We ran r2SCAN on HSE06 geometries on Ge_Hf in HfZrO4 (HZO) (Pc, #7) (polar orthorhombic phase, Hf and Zr in alternate (001) planes, charge +1, spin 1/2, about C1 symmetry, nucleus: O with 2 Hf at 2.05 to 2.13 Å and 1 Zr at 2.17 Å, 4.99 Å from the atom with the most spin) (remark: in a test radical the isotropic part was over 25% off the all-electron value) and found that its a_iso(¹⁷O) is -5.06 MHz and its ¹⁷O dipolar hyperfine coupling T (A∥ = a_iso + 2T) is -4.81 MHz. We ran hybrid DFT (HSE06) on Mn_Hf in monoclinic hafnium dioxide (P21/c, #14) (charge +2, spin 5/2, about C1 symmetry, nucleus: O with 1 Mn at 2.01 Å and 3 Hf at 2.21 to 2.58 Å, 2.01 Å from the atom with the most spin) and found that its a_iso(¹⁷O) is -3.36 MHz, its ¹⁷O dipolar hyperfine coupling T (A∥ = a_iso + 2T) is -3.47 MHz, its nuclear quadrupole coupling constant of ¹⁷O is -3.04 MHz, its asymmetry parameter η is 0.79, its local spin population from Voronoi analysis is 0.088 electrons and its atomic s spin population ρs (PAW sphere) is 0.002 electrons. We ran hybrid DFT (HSE06) on O_i in α-aluminium oxide (R-3c, #167) (charge -1, spin 1/2, about C2 symmetry, nucleus: O with 3 Al at 1.84 to 1.99 Å and 1 O at 1.86 Å, part of the defect and with the most spin, mean of 2 alike) (remark: this charge is never the stable one) and found that its a_iso(¹⁷O) is -60.3 MHz, its ¹⁷O dipolar hyperfine coupling T (A∥ = a_iso + 2T) is -83.8 MHz, its nuclear quadrupole coupling constant of ¹⁷O is -5.86 MHz, its asymmetry parameter η is 0.53, its local spin population from Voronoi analysis is 0.468 electrons and its atomic s spin population ρs (PAW sphere) is 0.010 electrons. When the (As_Si–F_O) defect complex in α-quartz silicon dioxide (charge +1, spin 1/2, about C1 symmetry, nucleus: O with 2 Si at 1.64 Å, 2.59 Å from the atom with the most spin) is calculated with r2SCAN on HSE06 geometries (remark: this charge is never the stable one; in a test radical the isotropic part was over 25% off the all-electron value), the a_iso(¹⁷O) is -87.4 MHz and the ¹⁷O dipolar hyperfine coupling T (A∥ = a_iso + 2T) is -19.1 MHz. When Y on In's site in bixbyite In2O3 (Ia-3) (charge +1, spin 1/2, on the In site with 6 O at a mean 2.19 Å, about C2 symmetry, nucleus: O with 4 In at 2.11 to 2.25 Å, 2.9 Å from the atom with the most spin, mean of 2 alike) is calculated with PBEsol on HSE06 geometries, the a_iso(¹⁷O) is 0.20 MHz, the ¹⁷O dipolar hyperfine coupling T (A∥ = a_iso + 2T) is -6.59 MHz, the nuclear quadrupole coupling constant of ¹⁷O is -1.99 MHz and the local spin population from Voronoi analysis is 0.040 electrons. When the (Cu_Zn–V_Zn) defect complex in ZnO (zinc(II) oxide) (charge -2, spin 1/2, about Cs symmetry, nucleus: O with 3 Zn at 1.95 to 1.96 Å and 1 Cu at 2.08 Å, 2.08 Å from the atom with the most spin, mean of 2 alike) is calculated with PBEsol on HSE06 geometries, the a_iso(¹⁷O) is -25.4 MHz, the ¹⁷O dipolar hyperfine coupling T (A∥ = a_iso + 2T) is -9.55 MHz, the nuclear quadrupole coupling constant of ¹⁷O is 0.66 MHz and the local spin population from Voronoi analysis is 0.056 electrons. We ran DD-PBE0 on HSE06 geometries on the (H_i–O_i) defect complex in monoclinic zirconium oxide (P21/c, #14) (charge 0, spin 1/2, about C1 symmetry, nucleus: O with 3 Zr at 2.04 to 2.13 Å, 2.38 Å from the atom with the most spin) (remark: this charge is never the stable one) and found that its a_iso(¹⁷O) is -22.8 MHz, its ¹⁷O dipolar hyperfine coupling T (A∥ = a_iso + 2T) is -12.6 MHz, its nuclear quadrupole coupling constant of ¹⁷O is 0.88 MHz and its local spin population from Voronoi analysis is 0.072 electrons. When C_O in β-gallia (charge +1, spin 1/2, on the O site with 3 Ga at a mean 1.87 Å, about Cs symmetry, nucleus: O with 3 Ga at 1.84 to 1.96 Å, 3.2 Å from the atom with the most spin, mean of 2 alike) is calculated with hybrid DFT (HSE06) (remark: this charge is never the stable one), the a_iso(¹⁷O) is -5.00 MHz, the ¹⁷O dipolar hyperfine coupling T (A∥ = a_iso + 2T) is -4.68 MHz, the nuclear quadrupole coupling constant of ¹⁷O is 5.35 MHz, the asymmetry parameter η is 0.30, the local spin population from Voronoi analysis is 0.025 electrons and the atomic s spin population ρs (PAW sphere) is 0.001 electrons. We ran DD-PBE0 on HSE06 geometries on C_O in A-type lanthanum(III) oxide (charge -1, spin 1/2, on the O site with 6 La at a mean 2.73 Å, about D3d symmetry, nucleus: O with 4 La at 2.35 to 2.43 Å, 5.07 Å from the atom with the most spin, mean of 6 alike) and found that its a_iso(¹⁷O) is -3.00 MHz, its ¹⁷O dipolar hyperfine coupling T (A∥ = a_iso + 2T) is -0.90 MHz, its nuclear quadrupole coupling constant of ¹⁷O is -0.51 MHz and its local spin population from Voronoi analysis is 0.005 electrons.